Computed values

1. Ag2CuAsSe4 (I-4): HSE06+SOC conduction-band effective mass along the lightest axis 0.068 m_e, conduction-band effective mass along the heaviest axis 0.094 m_e, conduction-band density-of-states effective mass 0.074 m_e, effective density of states at the conduction band edge at 300 K 5e+17 per cm³, hole eff. mass 0.39 m_e, minimum hole effective mass over all directions 0.27 m_e
2. intermetallic CrNi2Cu (P4/mmm): r²SCAN magnitude of CQ(Ni) 4.08 MHz, maximum nickel nuclear quadrupole resonance (NQR) frequency 2.04 MHz, EFG Vzz (Cu) 0.86 ×10²¹ V/m², Cu-site field-gradient asymmetry parameter 0.00, magnitude of CQ(Cu) 4.55 MHz, maximum copper nuclear quadrupole resonance (NQR) frequency 2.28 MHz